DFT results

trigonal Ba3O2Se (P-3m1, no. 164) was studied in MACE-MPA-0 (machine-learned potential), where its Hill-averaged shear modulus G_H equals 23.59 GPa, its isotropic Young's modulus in the Voigt–Reuss–Hill (VRH) scheme equals 61.00 GPa, its C11 equals 75.10 GPa, its C12 equals 37.82 GPa, its C13 equals 33.13 GPa and its C33 equals 84.18 GPa. Within DFT-PBEsol, orthorhombic PtSnSe (Pca21, no. 29) is found to have a Hill-averaged shear modulus G_H of 59.83 GPa, an isotropic Young's modulus in the Voigt–Reuss–Hill (VRH) scheme of 154.4 GPa, a Poisson's ratio (Hill) of 0.290, a polycrystalline longitudinal sound velocity of 4.374 km s⁻¹ and an isotropic aggregate V_S of 2.377 km s⁻¹.